Simulation summary

## copper dialuminide (CuAl2) in No. 140, He interstitial defect, helium pressure of 1 bar, provided no compound is formed
r²SCAN results
remark: not checked against measurements
common logarithm of the equilibrium He-to-host atom ratio in solid solution at 100 °C: -37.6
common logarithm of the equilibrium He-to-host atom ratio in solid solution at 400 °C: -23.7
common logarithm of the equilibrium He-to-host atom ratio in solid solution at 800 °C: -17.2

## ruthenium monoaluminide (RuAl) in No. 221, He interstitial defect, helium pressure of 1 bar, provided no compound is formed
r²SCAN+rVV10 on rescaled r²SCAN geometries results
remark: not checked against measurements
common logarithm of the equilibrium He-to-host atom ratio in solid solution at 100 °C: -69.6
common logarithm of the equilibrium He-to-host atom ratio in solid solution at 400 °C: -41.3
common logarithm of the equilibrium He-to-host atom ratio in solid solution at 800 °C: -28.1